Al3Ga2Sb5 in Cm by PET-OMat-S (machine-learned potential) => cell volume per atom 30.2 Å3/atom